DFT results

PBEsol ΔSCF on r2SCAN+rVV10 geometries run on (2×2)-O_hcp/Ru(0001) at θ_O = 0.25, Cl atom (bonded to B, and to Ru of the surface) of intact adsorbed BCl3, areal coverage of 0.99 per square nanometer (remark: its lab check passed, but had no case like this; at best metastable, as a reacted form is lower) finished: Cl 2p3/2 core-level binding energy relative to EF (calibrated against one experimental peak) = 199.02 eV
HSE06 ΔSCF on r2SCAN+rVV10 geometries run on clean (0001) face of Al2O3 in the alpha phase, Cl atom (bonded to Hf, and to Al of the surface; Cl-Hf 2.59 Å, Cl-surface Al 2.27 Å; one of 2 alike) of intact adsorbed HfCl4, areal coverage of 0.73 per square nanometer (remark: its lab check passed, but had no case like this; at best metastable, as a reacted form is lower) finished: Cl 2p3/2 core ionization energy (relative to the vacuum level of the surface with no adsorbate, calibrated using one experimental peak) = 204.63 eV